First-principles data

[rev-vdW-DF2] CH3NC adsorbed on the (131) surface of C54-phase TiSi2 with mixed Si/Ti termination (lattice parameters a < b < c): smallest bond length between C of the adsorbate and Ti of the surface = 2.00 Å, smallest bond length between C of the adsorbate and Si of the surface = 2.05 Å, smallest bond length between N of the adsorbate and Ti of the surface = 2.00 Å, longest intra-adsorbate C-N bond length = 1.45 Å, longest intra-adsorbate C-H bond length = 1.11 Å
[r²SCAN+rVV10] benzaldehyde adsorbed on TiN(111), with a full layer of O in the places of the next N, and H on one O in three, coverage 1.08 per nm², intact (remark: an idealized termination; a bond of the surface opens): shortest C_ads–Ti_surf bond distance = 2.06 Å, shortest O_ads–Ti_surf bond distance = 1.87 Å, largest change in C-O bond length on adsorption = 0.172 Å, largest change in C-H bond length on adsorption = -0.019 Å
[rev-vdW-DF2] CH3NCH2 adsorbed on Si-terminated TiSi(210) (axes b < c < a): smallest bond length between C of the adsorbate and Ti of the surface = 2.28 Å, smallest bond length between H of the adsorbate and Ti of the surface = 2.11 Å, smallest bond length between N of the adsorbate and Si of the surface = 1.87 Å, smallest bond length between N of the adsorbate and Ti of the surface = 2.12 Å, longest intra-adsorbate C-H bond length = 1.13 Å, longest intra-adsorbate C-N bond length = 1.47 Å
[r²SCAN+rVV10] CH2/anatase TiO2(101) adsorption system with a bare substrate, coverage 0.86 per nm², intact: shortest C_ads–Ti_surf bond distance = 2.09 Å, shortest C_ads–O_surf bond distance = 1.39 Å, largest change in C-H bond length on adsorption = 0.011 Å